DFT results

| crystal | case | method | remark | interatomic screening function at 0.35 Å separation | interatomic screening function at 0.4 Å separation | interatomic screening function at 0.45 Å separation | interatomic screening function at 0.5 Å separation | interatomic screening function at 0.6 Å separation | interatomic screening function at 0.7 Å separation |
|---|---|---|---|---|---|---|---|---|---|
| Ge–Hf pair (neutral atoms, isolated) | lowest state found, V(r)/(Z_1Z_2e²/4πε_0r) | scalar-relativistic r2SCAN | not checked against measurements | 0.0847 | 0.0654 | 0.0515 | 0.0411 | 0.0263 | 0.0168 |